Calculated properties

| compound | symmetry | theory | result |
|---|---|---|---|
| orthorhombic Sr3Sb2O | Cmcm, #63 | r2SCAN+rVV10 | spectral width of the hyperbolic regime 2.14 eV; mean interband ε″ (800–2500 nm) 1.7 |
| Ba2BiSb2 | Immm | r2SCAN+rVV10 | CIE 1976 lightness 74; colour parameter a* 2; CIE 1976 b* coordinate -2; metric chroma C*_ab 2 |
| Cu2FeCl6 | P-1 | r2SCAN+U+rVV10 | electron DOS effective mass 8.0 m_0; conduction-band effective DOS at 300 K 5.7e+20 cm⁻³; energy difference from the first conduction band to the next with the same spin 0.67 eV; hole effective mass 4.8 m_0; hole density-of-states effective mass 7.9 m_0; hole effective density of states (Nv) at 300 K 5.6e+20 cm⁻³ |
| rhombohedral K4CaPu3O8 | R-3m, #166 | r2SCAN+U | heat of formation -2.78 eV/atom |